{"formula": "GaIr2Mg", "sg": "P4/mmm", "case": "under biaxial strain of +1.5% in the (100) plane", "xc": "PET-OMAD-S (machine-learned potential)", "energy relative to the unstrained structure [meV/atom]": 6.701, "average in-plane normal stress (+ tensile, − compressive) [GPa]": 4.960}
{"formula": "AlB2-type scandium diboride", "sg": "P6/mmm", "case": "+1.5% [0001] uniaxial strain", "xc": "SevenNet-0 (machine-learned potential)", "energy relative to the unstrained structure [meV/atom]": 1.144, "σ (uniaxial, tension positive) [GPa]": 2.410}
{"formula": "Al3GaInP5", "sg": "Imm2", "case": "under biaxial strain of +1% in the (001) plane", "xc": "GFN1-xTB (tight binding)", "energy relative to the unstrained structure [meV/atom]": 1.316, "average in-plane normal stress (+ tensile, − compressive) [GPa]": 0.921}
{"formula": "CsRbCaCl4", "sg": "I4mm", "case": "-2.4% biaxial strain in the (001) plane", "xc": "AM05", "energy relative to the unstrained structure [meV/atom]": 5.662, "average in-plane normal stress (+ tensile, − compressive) [GPa]": -1.107}